DFT results

When the oxygen adlayer formed by 300 langmuirs of O2 at 600 K on Ru(0001) strained by +2% is calculated with r2SCAN (VASP), the adsorption energy of the last O atoms added is -2.15 eV and the mean Ead of atomic oxygen is -2.56 eV.
We ran r2SCAN (VASP, relaxed, k points: 4) on Ga for Ge in plane 3 (site 3, with 2 Ge and 2 Si as neighbours) at a contact of amorphous Ti0.50(Si,Ge)0.50 on Si0.5Ge0.5, sample 10 and found that its segregation energy with respect to a bulk site is -0.31 eV, its change in electron Schottky barrier height is 0.330 eV and its volume expansion caused by the dopant is -5.03 Å3.
We ran CCSD(T) at the basis limit on the insertion of Ga(CH3) into H3Si-Br and found that its insertion activation energy ΔE‡ is 33.97 kJ/mol and its reaction energy E_rxn is -126.40 kJ/mol.
We ran HSE06 on an elementary O diffusion step along O–Si(IV)–O in non-crystalline SiO2 (sample E, around site 1, 112° and 160° Si–O–Si bridges) and found that its E_f (relative to the atom in c-Si) is 4.86 eV, its energy after the jump minus energy before is -0.260 eV and its Em is 2.46 eV.
We ran HSE06 (CP2K, on relaxed structures) on As migration along Si²⁺–O–Si⁴⁺ at a rough Si(001)/SiO2 interface (across 15, Si–O–Si bond angle 142°) and found that its E_f (relative to the atom in c-Si) is 1.52 eV.
We ran HSE06 on the Si⁰–Si³⁺–O diffusion step of silicon at the interface between (110)-oriented silicon and SiO2 (structural model G, entry 28, 2.37 Å Si–Si separation, 144° Si–O–Si angle) under a strain of -3.0% and found that its E_f (relative to the atom in c-Si) is 3.48 eV, its energy after the jump minus energy before is 0.940 eV and its Em is 1.94 eV.
When the Mo Σ11(332) grain boundary is calculated with LDA (VASP, on a learned potential's structure, mesh ang: 32), the boundary energy γ is 1.878 J/m².
When Al for Si in plane 2 (site 3, with 4 Si as neighbours) at a contact of amorphous Ni0.50Si0.50 on Si, sample 4 is calculated with HSE06 (our DFT code, unrelaxed), the segregation energy with respect to a bulk site is -0.15 eV and the change in electron Schottky barrier height is 0.313 eV.
When O_ads on W(110) covered with one monolayer of Mo and then dosed with 114 L of O2 at 400 K is calculated with r2SCAN (VASP, runs: 128), the adsorption energy of the last O atoms added is -3.40 eV and the mean Ead of atomic oxygen is -4.11 eV.
We ran PET-MAD (a learned potential, grain ang: 16, relaxed ang: 12) on the O-decorated Σ19(331) Cu grain boundary (boundary model 2, interstitial site 1) and found that its segregation energy per defect is -0.88 eV, its boundary energy γ is 0.59 J/m² and its grain boundary excess volume is 0.398 Å.
When a (20-21) Ru GB with C solute occupying the substitutional site with more free volume is calculated with r2SCAN, the segregation energy per defect is 1.12 eV, the boundary energy γ is 1.76 J/m², the grain boundary excess volume is 0.736 Å and the resistance-area product is 0.828 fΩ m².
We ran r2SCAN (VASP, relaxed) on the Se_Si impurity at film site 1 in wide sample 9 of the Si/a-Ti0.50Si0.50 interface (local coordination 2 Ti + 2 Si) and found that its segregation energy with respect to a bulk site is -2.03 eV, its change in electron Schottky barrier height is -0.094 eV and its volume expansion caused by the dopant is 2.25 Å3.
When S substituting for Si in atomic layer 2 of the interface between amorphous Ti0.50Si0.50 and Si (site 1, coordinated by 1 Ti and 4 Si, sample 11) is calculated with HSE06 + spin-orbit coupling, the segregation energy with respect to a bulk site is -1.56 eV and the change in electron Schottky barrier height is -0.099 eV.
We ran r2SCAN on a Σ11(332) grain boundary in Mo with C in hole 3 and O for its roomy atom and O for its tight atom and found that its grain boundary excess volume is 1.10 Å and its resistance-area product is 1.686 fΩ m².
We ran r2SCAN on P substituting for Si in atomic layer 1 of the interface between amorphous Co0.50Si0.50 and Si (site 1, coordinated by 3 Co and 2 Si, sample 1) and found that its volume expansion caused by the dopant is -1.36 Å3, its E_res after dopant removal is 0.0012 eV and its magnitude of the residual volume change after removing the dopant is 0.067 Å3.
We ran CCSD(T) at the basis limit on F2(HO)Si-OCF3 and found that its silicon–oxygen bond energy is 6.017 eV, its net energy change for the reaction with atomic F is -1.176 eV and its reaction energy with a CF radical is -2.428 eV.
When S for Si in plane 2 (site 4, with 1 Co and 4 Si as neighbours) at a contact of amorphous Co0.50Si0.50 on Si, sample 2 is calculated with a tunnelling model on r2SCAN (our DFT code, on VASP's structure), the log10(contact resistivity in ohm-cm²) is -9.36.
When a Σ9(114) grain boundary in W, second form, with Cl for its roomy atom is calculated with r2SCAN (our DFT code, on a learned potential's structure, coarse mesh), the segregation energy per defect is -2.37 eV.
When a-Ti0.50(Si,Ge)0.50/Si0.5Ge0.5 interface model 3 with B_Ge in plane 4 (site 3, first shell of 3 Ge and 1 Si) is calculated with r2SCAN (VASP, unrelaxed, k points: 2), the segregation energy with respect to a bulk site is -0.15 eV and the change in electron Schottky barrier height is 0.622 eV.
We ran a tunnelling model on HSE06 + spin-orbit coupling on B substituting for Si in atomic layer 1 of the interface between amorphous Hf0.50Si0.50 and Si (site 2, coordinated by 1 Hf and 3 Si, sample 4) and found that its log10(contact resistivity in ohm-cm²) is -8.33.
We ran the mean of r2SCAN and BEEF-vdW on oxygen on +2%-strained Pt_ML/Au/Ag(111) and found that its ΔE_ads(O, θ = 1/4 ML) is -1.72 eV, its ν⊥(O) at 1/4 ML is 345 cm⁻¹ and its energy change ΔE for reversing the order of the top two layers beneath an oxygen adlayer is 0.41 eV atom⁻¹.
When Rh Σ9(221) GB + B_i (site 1) + O_i (site 2) + S_i (site 3) is calculated with r2SCAN (our DFT code, on a learned potential's structure, mesh ang: 28, transmission mesh ang: 130), the resistance-area product is 0.859 fΩ m².
When O on the Ru(0001)-supported Re monolayer with an interlayer of Co is calculated with RPA (GPAW, free layers: 2, layers: 4, spin orbit: False), the incremental adsorption energy of O from 1/2 to 1 ML coverage is -3.33 eV.
When Ga for Si in plane 3 (site 3, with 4 Si as neighbours) at a contact of amorphous Ni0.50Si0.50 on Si, sample 4 is calculated with HSE06 (VASP, unrelaxed), the segregation energy with respect to a bulk site is -0.23 eV and the change in electron Schottky barrier height is 0.561 eV.